DFT results

PET-OMat-S (machine-learned potential) run on AuCo3Th2 [#187] (remark: doubtful: the cell and its end members may not have kept one structure) finished: formation energy referenced to the P6/mmm phases of ThAu2 and ThCo2 = 108.2 meV atom⁻¹